Calculated properties

Crystal & Symmetry & System & Functional & Remark & Result \\
\hline
Hf₆C₃O₂ & C2/m & - & HSE12s & - & mean atomic volume 13.1 Å³/atom \\
Mg6LaSc & P4/mmm & neutral Sc-on-La antisite, 32-atom cell, from the pure elements & mBEEF & doubtful: it includes the strain energy of another functional's geometry & E_f 0.49 eV \\